With r²SCAN, we obtain for GeSiON2 [P21] an elastic stiffness C44 of 102 GPa, an elastic stiffness C55 of 74.0 GPa, an elastic stiffness C66 of 70.7 GPa, an elastic stiffness C15 of -17.2 GPa, an elastic stiffness C25 of -5.5 GPa and an elastic stiffness C35 of 0.5 GPa.

With r²SCAN, we obtain for Zn<sub>3</sub>BeS<sub>4</sub> [P-43m] an elastic stiffness C11 of 119 GPa, an elastic stiffness C12 of 65.2 GPa and an elastic stiffness C44 of 56.2 GPa.

With r²SCAN, we obtain for ScSnF<sub>7</sub> [P2<sub>1</sub>] an elastic stiffness C44 of 39.4 GPa, an elastic stiffness C55 of 23.6 GPa, an elastic stiffness C66 of 92.1 GPa, an elastic stiffness C15 of 0.8 GPa, an elastic stiffness C25 of -4.6 GPa and an elastic stiffness C35 of -10.4 GPa.

Calculations on PdSnS [Pca2<sub>1</sub>] with r²SCAN yield an elastic stiffness C11 of 192 GPa, an elastic stiffness C12 of 63.5 GPa, an elastic stiffness C13 of 60.2 GPa, an elastic stiffness C22 of 196 GPa, an elastic stiffness C23 of 55.6 GPa and an elastic stiffness C33 of 195 GPa.

With r²SCAN, we obtain for Ag4HgSi2S7 [Cc] an elastic stiffness C46 of 0.3 GPa.

With r²SCAN+U and HSE06, we obtain for CaLaCrMoO<sub>6</sub> [Pc] an elastic stiffness C46 of -2.1 GPa.

With r²SCAN, we obtain for Pb<sub>4</sub>TiO<sub>6</sub> [Cc] an elastic stiffness C44 of 13.9 GPa, an elastic stiffness C55 of 19.9 GPa, an elastic stiffness C66 of 10.3 GPa, an elastic stiffness C15 of -4.9 GPa, an elastic stiffness C25 of -1.4 GPa and an elastic stiffness C35 of -1.8 GPa.

Calculations on NH4BePO4 [Pna21] with r²SCAN yield an elastic stiffness C11 of 93.8 GPa, an elastic stiffness C12 of 53.1 GPa, an elastic stiffness C13 of 55.1 GPa, an elastic stiffness C22 of 119 GPa, an elastic stiffness C23 of 27.6 GPa and an elastic stiffness C33 of 133 GPa.

Calculations on GeP2S6 [R3] with r²SCAN+rVV10 and r²SCAN yield an elastic stiffness C15 of 2.1 GPa.

Calculations on Al2AsP [I-42d] with r²SCAN yield an elastic stiffness C11 of 127 GPa, an elastic stiffness C12 of 61.3 GPa, an elastic stiffness C13 of 61.5 GPa, an elastic stiffness C33 of 127 GPa, an elastic stiffness C44 of 62.6 GPa and an elastic stiffness C66 of 62.4 GPa.

With r²SCAN, we obtain for SrAlON [Pca2<sub>1</sub>] an elastic stiffness C11 of 185 GPa, an elastic stiffness C12 of 78.2 GPa, an elastic stiffness C13 of 82.7 GPa, an elastic stiffness C22 of 168 GPa, an elastic stiffness C23 of 59.9 GPa and an elastic stiffness C33 of 262 GPa.

Calculations on KSbB2O6 [Cc] with r²SCAN yield an elastic stiffness C44 of 61.9 GPa, an elastic stiffness C55 of 87.3 GPa, an elastic stiffness C66 of 38.5 GPa, an elastic stiffness C15 of 27.1 GPa, an elastic stiffness C25 of 23.8 GPa and an elastic stiffness C35 of 1.6 GPa.

Calculations on 18H-carborundum with r²SCAN yield an elastic stiffness C11 of 526 GPa, an elastic stiffness C12 of 110 GPa, an elastic stiffness C13 of 51.4 GPa, an elastic stiffness C33 of 576 GPa, an elastic stiffness C44 of 173 GPa and an elastic stiffness C14 of -0.1 GPa.

With r²SCAN, we obtain for MgBe2S3 [Cc] an elastic stiffness C11 of 150 GPa, an elastic stiffness C12 of 57.9 GPa, an elastic stiffness C13 of 40.0 GPa, an elastic stiffness C22 of 152 GPa, an elastic stiffness C23 of 46.5 GPa and an elastic stiffness C33 of 147 GPa.

Calculations on MgSb2F12 [C2] with r²SCAN+rVV10 and r²SCAN yield an elastic stiffness C46 of -3.0 GPa.

Calculations on MgFeCr<sub>4</sub>O<sub>8</sub> [Cm] with r²SCAN+U and HSE06 yield an elastic stiffness C11 of 293 GPa, an elastic stiffness C12 of 139 GPa, an elastic stiffness C13 of 130 GPa, an elastic stiffness C22 of 310 GPa, an elastic stiffness C23 of 129 GPa and an elastic stiffness C33 of 319 GPa.

With r²SCAN+rVV10 and r²SCAN, we obtain for Ga4SnSe7 [Pc] an elastic stiffness C11 of 79.8 GPa, an elastic stiffness C12 of 18.7 GPa, an elastic stiffness C13 of 12.6 GPa, an elastic stiffness C22 of 59.8 GPa, an elastic stiffness C23 of 14.6 GPa and an elastic stiffness C33 of 65.4 GPa.

With r²SCAN, we obtain for magnesium ditantalate [Pmn2<sub>1</sub>] an elastic stiffness C11 of 409 GPa, an elastic stiffness C12 of 50.4 GPa, an elastic stiffness C13 of 54.8 GPa, an elastic stiffness C22 of 289 GPa, an elastic stiffness C23 of 97.1 GPa and an elastic stiffness C33 of 224 GPa.

Calculations on Ca<sub>2</sub>ZnO<sub>3</sub> [Cmc2<sub>1</sub>] with r²SCAN yield an elastic stiffness C11 of 147 GPa, an elastic stiffness C12 of 116 GPa, an elastic stiffness C13 of 63.1 GPa, an elastic stiffness C22 of 151 GPa, an elastic stiffness C23 of 68.8 GPa and an elastic stiffness C33 of 136 GPa.

With r²SCAN, we obtain for SrAg<sub>2</sub>GeSe<sub>2</sub>S<sub>2</sub> [C2] an elastic stiffness C11 of 61.7 GPa, an elastic stiffness C12 of 40.0 GPa, an elastic stiffness C13 of 22.6 GPa, an elastic stiffness C22 of 99.3 GPa, an elastic stiffness C23 of 34.4 GPa and an elastic stiffness C33 of 51.4 GPa.

With r²SCAN, we obtain for BiScS<sub>3</sub> [R3c] an elastic stiffness C11 of 101 GPa, an elastic stiffness C12 of 54.4 GPa, an elastic stiffness C13 of 44.6 GPa, an elastic stiffness C33 of 84.2 GPa, an elastic stiffness C44 of 31.7 GPa and an elastic stiffness C14 of -1.4 GPa.

With r²SCAN, we obtain for MgZn<sub>2</sub>BeO<sub>4</sub> [I-42m] an elastic stiffness C11 of 212 GPa, an elastic stiffness C12 of 131 GPa, an elastic stiffness C13 of 138 GPa, an elastic stiffness C33 of 191 GPa, an elastic stiffness C44 of 96.3 GPa and an elastic stiffness C66 of 83.5 GPa.

Calculations on Mn(AsF6)2 [I-42d] with r²SCAN+U and HSE06 yield an elastic stiffness C11 of 39.7 GPa, an elastic stiffness C12 of 8.6 GPa, an elastic stiffness C13 of 9.2 GPa, an elastic stiffness C33 of 44.7 GPa, an elastic stiffness C44 of 8.1 GPa and an elastic stiffness C66 of 0.8 GPa.

Calculations on InGaN<sub>2</sub> [Pmc2<sub>1</sub>] with r²SCAN yield an elastic stiffness C44 of 72.0 GPa, an elastic stiffness C55 of 67.9 GPa and an elastic stiffness C66 of 71.1 GPa.

Calculations on half-Heusler NbRuSb with r²SCAN yield an elastic stiffness C11 of 282 GPa, an elastic stiffness C12 of 132 GPa and an elastic stiffness C44 of 72.0 GPa.

With r²SCAN, we obtain for BaMg<sub>3</sub>GeN<sub>4</sub> [Cm] an elastic stiffness C46 of -6.8 GPa.

Calculations on LiNb3O8 [Cm] with r²SCAN yield an elastic stiffness C46 of 0.9 GPa.

With r²SCAN, we obtain for Mg2ScPN4 [Pmn21] an elastic stiffness C44 of 76.3 GPa, an elastic stiffness C55 of 97.5 GPa and an elastic stiffness C66 of 78.1 GPa.

Calculations on LiV<sub>2</sub>O<sub>5</sub> [Pmn2<sub>1</sub>] with r²SCAN+U and HSE06 yield an elastic stiffness C11 of 181 GPa, an elastic stiffness C12 of 38.6 GPa, an elastic stiffness C13 of 90.4 GPa, an elastic stiffness C22 of 49.3 GPa, an elastic stiffness C23 of 22.4 GPa and an elastic stiffness C33 of 172 GPa.

With r²SCAN, we obtain for RbVO2(SO4)·3H2O [P21] an elastic stiffness C44 of 12.8 GPa, an elastic stiffness C55 of 17.5 GPa, an elastic stiffness C66 of 17.7 GPa, an elastic stiffness C15 of -5.3 GPa, an elastic stiffness C25 of -2.3 GPa and an elastic stiffness C35 of 4.0 GPa.

Calculations on Zn<sub>4</sub>BeS<sub>5</sub> [I-4m2] with r²SCAN yield an elastic stiffness C11 of 144 GPa, an elastic stiffness C12 of 35.5 GPa, an elastic stiffness C13 of 65.6 GPa, an elastic stiffness C33 of 119 GPa, an elastic stiffness C44 of 53.6 GPa and an elastic stiffness C66 of 25.7 GPa.

Calculations on ZnTiN2 [I-42d] with r²SCAN yield an elastic stiffness C11 of 223 GPa, an elastic stiffness C12 of 139 GPa, an elastic stiffness C13 of 149 GPa, an elastic stiffness C33 of 235 GPa, an elastic stiffness C44 of 87.7 GPa and an elastic stiffness C66 of 79.5 GPa.